Simulation summary

## solution-phase equilibrium C3H4N2 + [Sn(H2O)5]²⁺ ⇌ [Sn(C3H4N2)(H2O)3]²⁺ + 2 H2O (solvent: water), ligand, in any protonation state: pyrazole
r2SCAN-D4/SMD//B3LYP-D4 with no outer waters results
remark: the same calculation in ωB97M-V/SMD missed its lab check; the method's mean absolute error on like measurements is 8.8 log units
common logarithm of the equilibrium binding constant at 25 °C: 1.5

## aqueous-phase ligand substitution [Pd(H2O)4]²⁺ + C2H4NO2⁻ → [Pd(C2H4NO2)(H2O)2]⁺ + 2 H2O, ligand, in any protonation state: glycinate
PBE0-D3(BJ)/SMD//B3LYP-D4 with 12 explicit outer waters results
remark: the same calculation in ωB97M-V/SMD missed its lab check; the method's mean absolute error on like measurements is 2.2 log units; a structure keeps a stray imaginary mode
common logarithm of the equilibrium binding constant at 25 °C: 16.1

## aqueous equilibrium [Cr(H2O)6]³⁺ + C2H4O7P2⁴⁻ ⇌ [Cr(C2H4O7P2)(H2O)4]⁻ + 2 H2O, ligand, in any protonation state: 1-hydroxyethane-1,1-diphosphonate
ωB97M-V/C-PCM//B3LYP-D4 with no outer waters results
remark: the same calculation in ωB97M-V/SMD missed its lab check
common logarithm of the equilibrium binding constant at 25 °C: 78.3

## aqueous complexation reaction [Ga(H2O)6]3+ + CH4N2O = [Ga(CH4N2O)(H2O)5]3+ + H2O, ligand, in any protonation state: urea
r2SCAN-D4/SMD//B3LYP-D4 with 12 explicit outer waters results
remark: the same calculation in ωB97M-V/SMD missed its lab check; the method's mean absolute error on like measurements is 1.9 log units
common logarithm of the equilibrium binding constant at 25 °C: -0.4

## displacement of H2O from neutral [MnF2(H2O)4] by F⁻ in water to give the [MnF3(H2O)3]⁻ anion
LC-ωPBE-D3(BJ)/SMD//B3LYP-D4 with no outer waters results
remark: the same calculation in ωB97M-V/SMD missed its lab check; the method's mean absolute error on like measurements is 8.8 log units
common logarithm of the equilibrium binding constant at 25 °C: 7.7

## substitution of NCS⁻ for H2O in aqueous [Fe(H2O)6]³⁺ to form [Fe(NCS)(H2O)5]²⁺, ligand, in any protonation state: thiocyanate
r2SCAN-D4/SMD//B3LYP-D4 with no outer waters results
remark: the same calculation in ωB97M-V/SMD missed its lab check; the method's mean absolute error on like measurements is 8.8 log units
common logarithm of the equilibrium binding constant at 25 °C: 17.0

## aqueous-phase conversion of [Au(H2O)4]³⁺ to [Au(C2O4)(H2O)2]⁺ by uptake of C2O4²⁻ and loss of 2 H2O, ligand, in any protonation state: oxalate
PBE0-D3(BJ)/SMD//B3LYP-D4 with 12 explicit outer waters results
remark: the same calculation in ωB97M-V/SMD missed its lab check; the method's mean absolute error on like measurements is 2.2 log units
common logarithm of the equilibrium binding constant at 25 °C: 13.8

## aqueous complex-formation reaction Cu(H2O)4⁺ + C3H6NO3⁻ = Cu(C3H6NO3)(H2O)2⁰ + 2 H2O, ligand, in any protonation state: L-serinate
ωB97M-V/SMD//B3LYP-D4 with 12 explicit outer waters results
remark: this method missed its lab check; the method's mean absolute error on like measurements is 1.8 log units
common logarithm of the equilibrium binding constant at 25 °C: 5.9
Δ_rG° at 25 °C: -33.9 kJ/mol

## aqueous ligand exchange [HfF2(H2O)6]²⁺ + F⁻ → [HfF3(H2O)5]⁺ + H2O
PBE0-D3(BJ)/SMD//B3LYP-D4 with 12 explicit outer waters results
remark: the same calculation in ωB97M-V/SMD missed its lab check; the method's mean absolute error on like measurements is 2.2 log units
common logarithm of the equilibrium binding constant at 25 °C: 8.4

## the aqueous equilibrium [Ga(H2O)6]³⁺ + C3H10N2 ⇌ [Ga(C3H10N2)(H2O)4]³⁺ + 2 H2O, ligand, in any protonation state: 1,3-diaminopropane
PBE0-D3(BJ)/SMD//B3LYP-D4 with 12 explicit outer waters results
remark: the same calculation in ωB97M-V/SMD missed its lab check; the method's mean absolute error on like measurements is 2.2 log units
common logarithm of the equilibrium binding constant at 25 °C: 10.8

## the aqueous equilibrium [Ni(H2O)6]²⁺ + C3H5NO2S²⁻ ⇌ [Ni(C3H5NO2S)(H2O)3] + 3 H2O, ligand, in any protonation state: L-cysteinate
LC-ωPBE-D3(BJ)/SMD//B3LYP-D4 with no outer waters results
remark: the same calculation in ωB97M-V/SMD missed its lab check; the method's mean absolute error on like measurements is 8.8 log units
common logarithm of the equilibrium binding constant at 25 °C: 32.4

## aqueous-phase ligand substitution [Pb(H2O)6]²⁺ + C5H7O2⁻ → [Pb(C5H7O2)(H2O)3]⁺ + 3 H2O, ligand, in any protonation state: acetylacetonate
ωB97M-V/C-PCM//B3LYP-D4 with no outer waters results
remark: the same calculation in ωB97M-V/SMD missed its lab check
common logarithm of the equilibrium binding constant at 25 °C: 19.4

## inner-sphere complex formation in water ([Bi(H2O)8]³⁺ + F⁻ ⇌ [BiF(H2O)7]²⁺ + H2O)
ωB97M-V/SMD//B3LYP-D4 with 12 explicit outer waters results
remark: this method missed its lab check; the method's mean absolute error on like measurements is 1.8 log units
common logarithm of the equilibrium binding constant at 25 °C: 4.4
Δ_rG° at 25 °C: -25.0 kJ/mol

## the aqueous equilibrium [Ni(H2O)6]²⁺ + C2F3O2⁻ ⇌ [Ni(C2F3O2)(H2O)5]⁺ + H2O, ligand, in any protonation state: trifluoroacetate
r2SCAN-D4/SMD//B3LYP-D4 with 12 explicit outer waters results
remark: the same calculation in ωB97M-V/SMD missed its lab check; the method's mean absolute error on like measurements is 1.9 log units
common logarithm of the equilibrium binding constant at 25 °C: 3.4

## aqueous complex-formation reaction Ag(H2O)5⁺ + C2H2N3⁻ = Ag(C2H2N3)(H2O)⁰ + 4 H2O, ligand, in any protonation state: 1,2,4-triazole
ωB97M-V/SMD//B3LYP-D4 with no outer waters results
remark: this method missed its lab check; the method's mean absolute error on like measurements is 8.1 log units; a structure keeps a stray imaginary mode
common logarithm of the equilibrium binding constant at 25 °C: 11.0
Δ_rG° at 25 °C: -62.6 kJ/mol

## reaction [Au(H2O)2]⁺ + C2H3N3 ⇌ [Au(C2H3N3)(H2O)]⁺ + H2O in aqueous solution, ligand, in any protonation state: 1,2,4-triazole
LC-ωPBE-D3(BJ)/SMD//B3LYP-D4 with no outer waters results
remark: the same calculation in ωB97M-V/SMD missed its lab check; the method's mean absolute error on like measurements is 8.8 log units
common logarithm of the equilibrium binding constant at 25 °C: 11.7

## aqueous equilibrium [CeF6]²⁻ + F⁻ ⇌ [CeF7]³⁻
PBE0-D3(BJ)/SMD//B3LYP-D4 with no outer waters results
remark: the same calculation in ωB97M-V/SMD missed its lab check; the method's mean absolute error on like measurements is 8.8 log units
common logarithm of the equilibrium binding constant at 25 °C: -0.7

## reaction [Ca(H2O)9]²⁺ + F⁻ ⇌ [CaF(H2O)7]⁺ + 2 H2O in aqueous solution
PBE0-D3(BJ)/SMD//B3LYP-D4 with no outer waters results
remark: the same calculation in ωB97M-V/SMD missed its lab check; the method's mean absolute error on like measurements is 8.8 log units
common logarithm of the equilibrium binding constant at 25 °C: 15.8

## solution-phase equilibrium C2H6O2 + [Ni(H2O)6]²⁺ ⇌ [Ni(C2H6O2)(H2O)4]²⁺ + 2 H2O (solvent: water), ligand, in any protonation state: ethylene glycol
ωB97M-V/SMD//B3LYP-D4 with 12 explicit outer waters results
remark: this method missed its lab check; the method's mean absolute error on like measurements is 1.8 log units
common logarithm of the equilibrium binding constant at 25 °C: 1.7
Δ_rG° at 25 °C: -9.8 kJ/mol

## [Mn(H2O)6]²⁺ + C3H4N2 ⇌ [Mn(C3H4N2)(H2O)5]²⁺ + H2O in water, ligand, in any protonation state: imidazole
r2SCAN-D4/SMD//B3LYP-D4 with no outer waters results
remark: the same calculation in ωB97M-V/SMD missed its lab check; the method's mean absolute error on like measurements is 8.8 log units
common logarithm of the equilibrium binding constant at 25 °C: 1.8

## inner-sphere complex formation in water ([Al(H2O)6]³⁺ + F⁻ ⇌ [AlF(H2O)5]²⁺ + H2O)
PBE0-D3(BJ)/SMD//B3LYP-D4 with 12 explicit outer waters results
remark: the same calculation in ωB97M-V/SMD missed its lab check; the method's mean absolute error on like measurements is 2.2 log units
common logarithm of the equilibrium binding constant at 25 °C: 5.8

## anation of [InF4(H2O)2]⁻ by F⁻ to [InF5(H2O)]²⁻ in aqueous media (leaving group H2O)
PBE0-D3(BJ)/SMD//B3LYP-D4 with no outer waters results
remark: the same calculation in ωB97M-V/SMD missed its lab check; the method's mean absolute error on like measurements is 8.8 log units
common logarithm of the equilibrium binding constant at 25 °C: 10.4

## ligand-exchange equilibrium [Ga(H2O)6]³⁺ + CO3²⁻ ⇄ [Ga(HCO3)(OH)(H2O)4]⁺ + H2O in aqueous medium, ligand, in any protonation state: carbonate
r2SCAN-D4/SMD//B3LYP-D4 with no outer waters results
remark: the same calculation in ωB97M-V/SMD missed its lab check; the method's mean absolute error on like measurements is 8.8 log units
common logarithm of the equilibrium binding constant at 25 °C: 32.0

## reaction of [Pd(H2O)4]²⁺ with C6H4N3⁻ in water to give [Pd(C6H4N3)(H2O)3]⁺ and H2O, ligand, in any protonation state: benzotriazole
PBE0-D3(BJ)/SMD//B3LYP-D4 with no outer waters results
remark: the same calculation in ωB97M-V/SMD missed its lab check; the method's mean absolute error on like measurements is 8.8 log units
common logarithm of the equilibrium binding constant at 25 °C: 22.9